Task: estimate the HSE06 result for Mg2Cd3Se3Te2 (R3m) (-3.6% uniaxial strain along [0001]).
Answer: calculated smallest direct gap 1.351 eV, energy relative to the unstrained cell 6.995 meV/atom and uniaxial stress, positive in tension -1.983 GPa

Task: estimate the PBE0+SOC result for PbTl$_2$HgCl$_4$ (C2/m, no. 12).
Answer: calculated smallest direct gap 3.743 eV